## tetragonal ordered ZnSe₀.₂Te₀.₈ (I4̄, tetragonal)
PET-MAD-S 1.6 (machine-learned potential) results
remark: without LO-TO splitting
top zone-centre optical mode: 203 1/cm

## orthorhombic HfZr₂Ni₃Al₃ (Amm2, orthorhombic), (010) slab, film thickness 5.9 Å
SevenNet-l3i5 (machine-learned potential) results
specific surface energy: 1.74 J/m^2

## trigonal RuNi₂Si₆ (P3̄m1, trigonal)
PET-OMat-S (machine-learned potential) results
bulk elastic modulus: 152 GPa

## Sn3GeO8 (Cmmm), neutral Sn vacancy (site 2 of 2), 24-atom cell
AM05 results
total magnetization of the cell: 3.998 Bohr magnetons
largest local spin magnetic moment μ_spin: 0.561 Bohr magnetons

## hcp palladium, (0001) slab, film thickness 9.3 Å
MEAM (force field) results
specific surface energy: 1.38 J/m^2
observed: Pd (fcc, Fm-3m): mean surface energy 2.1 J/m²

## monoclinic ordered Mg₀.₂Zn₀.₈O (Cm, monoclinic)
MACE-MPA-0 (machine-learned potential) results
bulk elastic modulus: 127 GPa

## Ti3CN2 (C2/m)
r²SCAN results
density of states N(E) averaged over approximately EF ± 0.4 eV: 0.343 states/eV per atom

## β-LiAl (Fd-3m), (110) surface, 4.5 Å film
PBEsol results
⟨dNN⟩: 2.685 Å
geometric slab thickness excluding atomic radii: 2.629 Å
minimum interatomic distance: 2.615 Å

## trigonal Sr₄Li₄AlSn₃ (P3m1, trigonal)
SevenNet-l3i5 (machine-learned potential) results
formation energy from the elements: -0.43 eV atom⁻¹

## monoclinic TlGa₃Ge₄Te₄ (Cm, monoclinic), two-dimensional crystal, thickness 1 layer
PBE+D3(BJ) results
⟨dNN⟩: 2.547 Å
vertical distance between the top and bottom atoms: 8.608 Å
cell length a: 4.123 Å
b: 7.115 Å

## ferroelectric LN (R3c, rhombohedral)
PBE results
remark: doubtful: it includes the strain energy of another functional's geometry
formation energy from the elements: -2.48 eV atom⁻¹
observed: formation enthalpy -1338 kJ/mol

## claudetite (diarsenic trioxide) (P2₁/c, monoclinic), two-dimensional crystal, 2L
r2SCAN+rVV10 results
electron affinity (EA): 1.97 eV

## monoclinic Lu₂TaNbO₈ (P2, monoclinic), F_O (site 2 of 4), on 1 of 16 sublattice sites
PBE results
total magnetization of the cell: 1 Bohr magnetons

## rutile-type silicon dioxide, (001) slab, film thickness 12.1 Å
r²SCAN results
⟨dNN⟩: 1.718 Å
geometric slab thickness excluding atomic radii: 10.94 Å
minimum interatomic distance: 1.656 Å

## orthorhombic CoAuSi₂ (Pmn2₁, orthorhombic), (010) slab, film thickness 5.5 Å
PBEsol results
density of states N(E) averaged over approximately EF ± 0.2 eV: 0.768 states/eV per atom

## rhombohedral NiCuAl₅ (R3m, rhombohedral), neutral Ni_Cu, 28-atom cell, chemical potentials of the pure elements
PBE results
remark: doubtful: it includes the strain energy of another functional's geometry
defect formation energy: -0.63 eV

## monoclinic HgMg₅S₄Se₂ (Cm, monoclinic)
r²SCAN results
density ρ: 3.458 g/cm^3
⟨dNN⟩: 2.483 Å
cell length a: 21.36 Å
b: 4.114 Å
unit-cell parameter c: 6.650 Å
conventional unit-cell parameter β: 90.15 °

## tetragonal Cd₂ZnS₂Se (I4̄m2, tetragonal), (100) slab, film thickness 6.1 Å
PBEsol results
specific surface energy: 0.44 J/m^2

## CdHgSSe (R3m)
revPBE+D3(BJ) results
formation energy from the elements: -0.38 eV atom⁻¹

## orthorhombic TaTiSi₂ (Cmmm, orthorhombic), (100) slab, film thickness 8.9 Å
PBE results
remark: doubtful
density of states N(E) averaged over approximately EF ± 0.2 eV: 0.766 states/eV per atom

## trigonal SiAl₂ (P3̄m1, trigonal), neutral Al_Si, aluminum-rich, 27 atoms/cell
WC results
defect formation energy: -0.11 eV

## tetragonal Hg₂Ba₄CoCuO₈ (I4/mmm, tetragonal)
WC results
remark: doubtful: it includes the strain energy of another functional's geometry
formation energy from the elements: -1.80 eV atom⁻¹

## L12 AlCu₃, (111) slab, film thickness 6.4 Å
EAM (force field) results
specific surface energy: 1.40 J/m^2

## tetragonal RhPtAl₂ (P4/mmm, tetragonal)
PBE results
density of states N(E) averaged over approximately EF ± 0.2 eV: 0.409 states/eV per atom
average Fermi velocity: 6.037 10⁵ m/s